BaZn2Bi2 (space group No. 139) by r2SCAN meta-GGA => density of states within about 0.4 eV of the Fermi level 0.246 states/eV per atom
Mn2AlIn (space group No. 123) by HSE06 hybrid DFT => density of states within about 0.4 eV of the Fermi level 0.361 states/eV per atom, spin polarisation near the Fermi level -47.12 %, largest spin moment on one atom 3.781 μB
A15 W3Si (space group Pm-3n) by vdW-DF3-opt1 => density of states within about 0.4 eV of the Fermi level 0.441 states/eV per atom
BaCuGe2 (space group No. 63) by DFT (PBEsol) => density of states within about 0.4 eV of the Fermi level 0.451 states/eV per atom
CdZn2Sb2 (space group No. 164) by rSCAN => density of states within about 0.4 eV of the Fermi level 0.251 states/eV per atom
ScNiGa (space group Imma) by HISS => density of states within about 0.4 eV of the Fermi level 0.403 states/eV per atom
FeB-type TiB by r2SCAN meta-GGA => density of states within about 0.4 eV of the Fermi level 0.492 states/eV per atom
HfSb2 (space group No. 129) by rSCAN => density of states within about 0.4 eV of the Fermi level 0.332 states/eV per atom